Relaxed structures from a DFT study of InMe3 adsorbed on Si(111), with one OH on each top Si atom

They can include metastable forms and reference structures, such as a clean host or a free molecule. Learned potentials proposed many of the starting structures, and made any amorphous part.

A slab (C3H27InO9Si54), relaxed in r2SCAN+rVV10 with the first 27 atoms held:
94
Lattice="11.531 0 0 -5.7655 9.9862 0 0 0 32" pbc="T T F"
H 1.922 1.11 5
H 5.765 1.11 5
H 9.609 1.11 5
H 0 4.439 5
H 3.844 4.439 5
H 7.687 4.439 5
H -1.922 7.768 5
H 1.922 7.768 5
H 5.765 7.768 5
Si 1.922 1.11 6.495
Si 5.766 1.11 6.495
Si 9.609 1.11 6.495
Si 0 4.438 6.495
Si 3.844 4.438 6.495
Si 7.687 4.438 6.495
Si -1.922 7.767 6.495
Si 1.922 7.767 6.495
Si 5.766 7.767 6.495
Si 0 0 7.28
Si 3.844 0 7.28
Si 7.687 0 7.28
Si -1.922 3.329 7.28
Si 1.922 3.329 7.28
Si 5.766 3.329 7.28
Si -3.844 6.657 7.28
Si 0 6.657 7.28
Si 3.844 6.657 7.28
Si 0 0.004 9.627
Si 3.857 0.015 9.639
Si 7.689 0.003 9.632
Si 1.926 3.311 9.629
Si 5.758 3.328 9.643
Si 9.608 3.321 9.632
Si -0.008 6.665 9.613
Si 3.851 6.663 9.623
Si 7.683 6.652 9.619
Si 1.916 5.543 10.343
Si 0.001 2.218 10.433
Si 7.681 2.22 10.431
Si -1.922 5.546 10.389
Si 5.765 5.549 10.426
Si -3.834 8.874 10.374
Si 0.009 8.873 10.425
Si 3.847 8.88 10.416
Si 3.843 2.227 10.484
Si -1.923 5.528 12.73
Si 1.896 5.519 12.664
Si -3.823 8.844 12.706
Si -0.001 2.192 12.797
Si 7.678 2.199 12.791
Si 5.765 5.537 12.788
Si 0.018 8.844 12.784
Si 3.862 8.86 12.771
Si 3.836 2.205 12.88
Si -0.004 4.425 13.518
Si 7.7 4.423 13.539
Si 3.801 4.474 13.532
Si -1.917 7.731 13.524
Si 1.957 7.698 13.508
Si 5.799 7.762 13.541
Si 1.903 1.031 13.568
Si 5.776 1.058 13.594
Si 9.6 1.083 13.565
O 1.842 0.699 15.2
O 5.795 0.82 15.237
O 9.589 0.954 15.226
O 7.767 4.345 15.202
O 0.011 4.393 15.183
O 3.633 4.708 15.208
O 2.054 7.38 15.157
O -1.948 7.596 15.188
O 5.861 7.724 15.205
H 3.26 5.589 15.393
H -0.016 5.25 15.622
H 6.107 8.562 15.616
H 9.531 1.781 15.717
H 7.808 5.191 15.662
H 2.252 8.123 15.738
H -1.954 8.432 15.668
H 1.748 1.428 15.829
H 5.914 1.576 15.827
H 6.285 3.238 16.704
H 1.324 3.012 16.774
H 4.263 6.728 17.387
In 3.769 4.025 17.532
C 1.969 2.792 17.631
C 5.703 3.022 17.604
H 2.206 1.728 17.687
H 5.587 1.945 17.745
H 2.573 6.49 17.889
C 3.598 6.14 18.023
H 6.29 3.4 18.443
H 1.389 3.042 18.521
H 3.882 6.32 19.061

A slab (C3H27InO9Si54), relaxed in r2SCAN+rVV10 with the first 27 atoms held:
94
Lattice="11.531 0 0 -5.7655 9.9862 0 0 0 32" pbc="T T F"
H 1.922 1.11 5
H 5.765 1.11 5
H 9.609 1.11 5
H 0 4.439 5
H 3.844 4.439 5
H 7.687 4.439 5
H -1.922 7.768 5
H 1.922 7.768 5
H 5.765 7.768 5
Si 1.922 1.11 6.495
Si 5.766 1.11 6.495
Si 9.609 1.11 6.495
Si 0 4.438 6.495
Si 3.844 4.438 6.495
Si 7.687 4.438 6.495
Si -1.922 7.767 6.495
Si 1.922 7.767 6.495
Si 5.766 7.767 6.495
Si 0 0 7.28
Si 3.844 0 7.28
Si 7.687 0 7.28
Si -1.922 3.329 7.28
Si 1.922 3.329 7.28
Si 5.766 3.329 7.28
Si -3.844 6.657 7.28
Si 0 6.657 7.28
Si 3.844 6.657 7.28
Si 3.836 0.014 9.638
Si -1.916 3.333 9.627
Si 1.933 3.332 9.638
Si 5.76 3.313 9.626
Si -3.827 6.654 9.619
Si -0.003 6.655 9.633
Si 3.834 6.661 9.627
Si 1.92 9.984 9.625
Si 5.763 9.982 9.622
Si 5.772 5.543 10.348
Si 0.008 2.215 10.395
Si 7.695 2.219 10.398
Si -1.917 5.544 10.443
Si 1.918 5.55 10.437
Si -3.849 8.869 10.403
Si -0.009 8.879 10.401
Si 3.842 8.879 10.415
Si 3.844 2.226 10.479
Si 0.021 2.195 12.737
Si 7.715 2.198 12.744
Si 5.79 5.517 12.672
Si -0.023 8.861 12.746
Si -1.914 5.527 12.811
Si 1.914 5.545 12.804
Si -3.858 8.841 12.751
Si 3.833 8.863 12.77
Si 3.857 2.209 12.873
Si 9.64 1.095 13.539
Si 7.677 4.402 13.535
Si 3.878 4.477 13.534
Si 5.745 7.703 13.498
Si 1.912 1.053 13.556
Si 5.819 1.075 13.553
Si 0.009 4.383 13.565
Si -1.938 7.753 13.557
Si 1.897 7.775 13.55
O 1.84 0.799 15.199
O 5.951 0.897 15.21
O 9.664 1.032 15.204
O 0.007 4.13 15.21
O 7.57 4.242 15.191
O 4.045 4.687 15.214
O 5.688 7.416 15.153
O -1.964 7.688 15.219
O 1.868 7.746 15.213
H 4.536 5.504 15.412
H 9.932 1.848 15.642
H 1.596 8.568 15.638
H 6.247 1.677 15.693
H 7.501 5.051 15.711
H 5.586 8.189 15.72
H -2.121 8.523 15.675
H 2.04 1.529 15.796
H 0.193 4.871 15.8
H 3.979 1.508 16.709
H 1.6 5.948 16.886
In 3.561 4.155 17.545
H 5.62 6.019 17.456
C 3.557 1.97 17.603
C 1.701 5.269 17.736
H 2.57 1.543 17.798
H 6.294 4.409 17.779
H 0.843 4.598 17.796
C 5.476 5.092 18.015
H 4.2 1.68 18.438
H 1.712 5.883 18.638
H 5.538 5.338 19.076

A slab (C3H27InO9Si54), relaxed in r2SCAN+rVV10 with the first 27 atoms held:
94
Lattice="11.531 0 0 -5.7655 9.9862 0 0 0 32" pbc="T T F"
H 1.922 1.11 5
H 5.765 1.11 5
H 9.609 1.11 5
H 0 4.439 5
H 3.844 4.439 5
H 7.687 4.439 5
H -1.922 7.768 5
H 1.922 7.768 5
H 5.765 7.768 5
Si 1.922 1.11 6.495
Si 5.766 1.11 6.495
Si 9.609 1.11 6.495
Si 0 4.438 6.495
Si 3.844 4.438 6.495
Si 7.687 4.438 6.495
Si -1.922 7.767 6.495
Si 1.922 7.767 6.495
Si 5.766 7.767 6.495
Si 0 0 7.28
Si 3.844 0 7.28
Si 7.687 0 7.28
Si -1.922 3.329 7.28
Si 1.922 3.329 7.28
Si 5.766 3.329 7.28
Si -3.844 6.657 7.28
Si 0 6.657 7.28
Si 3.844 6.657 7.28
Si 3.857 0.024 9.643
Si 11.526 0.005 9.625
Si -1.907 3.33 9.629
Si 1.926 3.31 9.628
Si 5.75 3.331 9.638
Si 7.694 6.643 9.62
Si -0.019 6.673 9.625
Si 3.857 6.662 9.625
Si 1.92 9.972 9.623
Si 1.913 5.546 10.326
Si -3.837 8.871 10.346
Si 0.007 2.214 10.444
Si 7.69 2.214 10.354
Si -1.921 5.543 10.437
Si 5.775 5.549 10.432
Si 3.845 8.877 10.422
Si 3.839 2.236 10.504
Si 0.001 8.884 10.452
Si 1.89 5.531 12.639
Si 7.7 2.187 12.676
Si -3.832 8.843 12.664
Si 0.016 2.187 12.814
Si -1.919 5.527 12.803
Si 5.787 5.539 12.798
Si -0.006 8.88 12.827
Si 3.856 8.857 12.782
Si 3.834 2.238 12.913
Si 9.593 1.092 13.541
Si 0.024 4.418 13.543
Si 7.696 4.357 13.53
Si 3.802 4.531 13.545
Si 1.93 7.706 13.495
Si -1.948 7.755 13.548
Si 5.804 7.769 13.541
Si 1.921 1.005 13.572
Si 5.811 1.129 13.579
O 2.007 7.324 15.135
O 1.871 0.569 15.185
O 9.514 1.029 15.204
O 5.951 1.127 15.24
O 7.691 4.005 15.163
O 0.113 4.368 15.205
O 3.64 4.909 15.196
O -2.046 7.714 15.209
O 5.88 7.774 15.203
H 3.123 5.733 15.305
H 6.421 1.889 15.6
H 9.455 1.883 15.645
H 0.198 5.219 15.65
H -2.374 8.524 15.616
H 6.172 8.612 15.584
H 7.555 4.717 15.801
H 2.111 8.04 15.772
H 2.103 1.231 15.859
H 3.754 1.975 16.559
H 2.144 2.755 16.844
H 6.427 5.693 17.082
C 3.132 2.536 17.261
In 4.031 4.502 17.532
H 6.788 4.011 17.611
H 1.75 6.094 17.655
C 6.16 4.887 17.773
H 3.199 7.111 17.821
C 2.74 6.163 18.108
H 3.016 1.955 18.176
H 6.347 5.258 18.782
H 2.608 6.177 19.192

A slab (C3H27InO9Si54), relaxed in r2SCAN+rVV10 with the first 27 atoms held:
94
Lattice="11.531 0 0 -5.7655 9.9862 0 0 0 32" pbc="T T F"
H 1.922 1.11 5
H 5.765 1.11 5
H 9.609 1.11 5
H 0 4.439 5
H 3.844 4.439 5
H 7.687 4.439 5
H -1.922 7.768 5
H 1.922 7.768 5
H 5.765 7.768 5
Si 1.922 1.11 6.495
Si 5.766 1.11 6.495
Si 9.609 1.11 6.495
Si 0 4.438 6.495
Si 3.844 4.438 6.495
Si 7.687 4.438 6.495
Si -1.922 7.767 6.495
Si 1.922 7.767 6.495
Si 5.766 7.767 6.495
Si 0 0 7.28
Si 3.844 0 7.28
Si 7.687 0 7.28
Si -1.922 3.329 7.28
Si 1.922 3.329 7.28
Si 5.766 3.329 7.28
Si -3.844 6.657 7.28
Si 0 6.657 7.28
Si 3.844 6.657 7.28
Si 0.003 -0.001 9.633
Si 1.933 3.329 9.626
Si 5.761 3.322 9.63
Si 9.605 3.334 9.628
Si -0.014 6.66 9.618
Si 3.859 6.667 9.631
Si 7.679 6.654 9.64
Si -1.933 9.983 9.627
Si 1.932 9.979 9.623
Si 0.003 2.228 10.392
Si 3.847 2.208 10.431
Si 7.685 2.209 10.397
Si 5.763 5.532 10.439
Si -1.925 5.55 10.431
Si 1.921 5.563 10.364
Si -3.846 8.872 10.437
Si -0.001 8.881 10.385
Si 3.851 8.882 10.442
Si 0.001 2.227 12.736
Si 7.68 2.197 12.741
Si 1.909 5.573 12.696
Si -0.004 8.868 12.724
Si 3.853 2.198 12.795
Si -1.922 5.544 12.796
Si 5.773 5.528 12.804
Si -3.852 8.869 12.8
Si 3.86 8.873 12.81
Si 9.616 1.125 13.537
Si 0.027 4.44 13.521
Si 3.795 4.445 13.49
Si 1.91 7.768 13.532
Si 1.905 1.119 13.551
Si 5.784 1.066 13.57
Si 7.712 4.396 13.562
Si 5.77 7.74 13.593
Si -1.908 7.768 13.554
O 5.832 0.853 15.218
O 9.659 1.142 15.213
O 1.893 1.19 15.223
O 7.828 4.312 15.209
O 0.163 4.373 15.195
O 3.657 4.5 15.176
O -1.837 7.716 15.224
O 1.845 7.664 15.201
H 2.746 4.397 15.485
C 5.77 7.636 15.489
H 1.024 1.333 15.611
H 9.386 1.984 15.597
H -0.096 5.186 15.645
H 1.634 8.5 15.634
H -1.631 8.562 15.638
H 7.047 3.864 15.65
H 5.87 1.664 15.774
H 4.881 7.078 15.801
H 6.679 7.12 15.814
H 4.939 3.47 16.005
H 5.74 8.622 15.955
O 5.772 3.32 16.487
H -3.279 5.801 17.483
H 3.327 6.099 17.49
In 5.741 4.941 17.817
H 3.118 4.486 18.198
C 3.697 5.409 18.247
C 7.777 5.317 18.335
H 8.27 4.359 18.505
H 3.585 5.858 19.233
H 7.866 5.942 19.221

The free adsorbate (C3H9In), relaxed in r2SCAN+rVV10:
13
C3H9In
In 0.004 -0.021 -0.001
C -1.949 -0.95 -0.16
H -2.609 -0.588 0.629
H -1.889 -2.036 -0.103
H -2.404 -0.679 -1.116
C 0.131 2.13 0.254
H -0.018 2.377 1.308
H -0.646 2.639 -0.317
H 1.105 2.514 -0.048
C 1.822 -1.199 -0.094
H 2.492 -0.93 0.724
H 1.617 -2.268 -0.048
H 2.345 -0.987 -1.029
